Crystal	Space group	System	Functional	Remark	Result
B13C2	R-3m	-	BLYP	-	electronic density of states near the Fermi level (within about 0.4 eV) 0.236 states/eV per atom
C4N5S3	#2	-2% axial strain in the [010] direction	r2SCAN+D3(BJ)	-	electronic density of states near the Fermi level (within about 0.4 eV) 0.185 states/eV per atom
GeSi3C3Sn	P3m1	-3% uniaxial strain along [0001]	PBEsol+SOC	-	electronic density of states near the Fermi level (within about 0.4 eV) 0.112 states/eV per atom
In5AlN4P2	#156	under uniaxial strain of +2% in the [11-20] direction, other dimensions fixed	DFT-r2SCAN	-	electronic density of states near the Fermi level (within about 0.4 eV) 0.078 states/eV per atom; energy difference ΔE with respect to the unstrained lattice 3.062 meV/atom; uniaxial tensile stress (negative in compression) 2.904 GPa
IrAlO4	#113	-	AM05	-	electronic density of states near the Fermi level (within about 0.4 eV) 0.368 states/eV per atom
Au7In2Ga2	#12	ε_biax = -1.5% in the (001) plane, all other strains zero	DFT-r2SCAN	-	electronic density of states near the Fermi level (within about 0.4 eV) 0.264 states/eV per atom
TaCoTe2	#14	pressurized to 6 GPa	r2SCAN+D3(BJ)	-	electronic density of states near the Fermi level (within about 0.4 eV) 0.679 states/eV per atom
Mn3P	#82	+1.6% axial strain in the [001] direction	DFT-r2SCAN	-	electronic density of states near the Fermi level (within about 0.4 eV) 0.592 states/eV per atom; near-EF spin polarization -21.09 %; maximum atom-resolved spin moment 3.444 μB
TiWS2Se2	P-3m1	+0.5% biaxial strain in the (0001) plane	HISS	-	electronic density of states near the Fermi level (within about 0.4 eV) 0.166 states/eV per atom
TiNiAl4	#22	-	HSE12	-	electronic density of states near the Fermi level (within about 0.4 eV) 0.417 states/eV per atom
Ti3C2Si	#194	-	DFT (LDA)	-	electronic density of states near the Fermi level (within about 0.4 eV) 0.315 states/eV per atom
Fe6In2SnPb3	#44	-	DFT (LDA)	not the ground state	electronic density of states near the Fermi level (within about 0.4 eV) 0.819 states/eV per atom; near-EF spin polarization -38.53 %; maximum atom-resolved spin moment 2.263 μB